With r²SCAN+U, we obtain for Mn5W(PO4)6 [P1] an avg. Bader charge (Mn) of 1.78 e, an avg. Bader charge (W) of 3.30 e, an avg. Bader charge (P) of 3.89 e and an avg. Bader charge (O) of -1.48 e.
With r²SCAN, we obtain for Ca5CdPb3 [P6_3/mcm] an enthalpy of formation of -0.61 eV atom⁻¹.
With r²SCAN, we obtain for ScZrTi2P2 [I4mm] a K0 of 140 GPa.
With HSE06, we obtain for PS2 [P2_1] a theoretical smallest valence-to-conduction band separation at the same k-point of 2.37 eV and a theoretical band gap in the presence of spin-orbit coupling of 2.37 eV.
Calculations on CaBe2As2 [P-3m1] with r²SCAN yield a mean Bader atomic volume of calcium of 13.3 Å³, a mean Bader atomic volume of beryllium of 2.8 Å³ and a mean Bader atomic volume of arsenic of 34.7 Å³.
Calculations on Eu2Pt3Si5 [Ibam] with r²SCAN yield a ratio of absorption cross-section to particle volume for a small sphere suspended in water at wavelengths of 400 to 700 nm of 17 μm²/μm³ and a ratio of absorption cross-section to particle volume for a small sphere suspended in water at wavelengths of 700 to 1350 nm of 6.3 μm²/μm³.
Calculations on SrNpO2(SeO3)2 [P-1] with r²SCAN+U yield a minimum Se–O interatomic distance of 1.67 angstrom, a minimum Np–O interatomic distance of 1.76 angstrom and a minimum Sr–O interatomic distance of 2.45 angstrom.
Calculations on HgZnS2 [Pnma] with r²SCAN+rVV10 yield an effective hole mass for density of states calculations of 1.1 m_0, a NV (300 K) of 2.7e+19 cm⁻³ and an energy separation between the two highest valence bands of 0.00 eV.